Computed values

Task: estimate the r2SCAN+rVV10 result for the (001) surface of FeTeO3F (P2_1/c) (film 18.5 angstroms in thickness) (remark: not the ground state).
Answer: electron affinity χ 4.93 eV

Task: estimate the vdW-DF3-opt1 result for CsIBr2 (R-3m).
Answer: C13 4.94 GPa, C33 38.65 GPa, C44 5.82 GPa, isotropic Poisson ratio (VRH) 0.287, longitudinal sound velocity v_l (polycrystalline) 2.273 km s⁻¹ and speed of sound (shear waves, polycrystal) 1.243 km s⁻¹

Q: What does mTASK give for the (001) surface of BaIn (Cmcm) (film 5.5 angstroms in thickness)?
A: The calculated bandgap energy is 0.00 eV.

Q: What does HSE06 give for Pd2Cu7Al3 (Imm2)?
A: The DOS within ~0.4 eV of E_F is 0.250 states/eV per atom.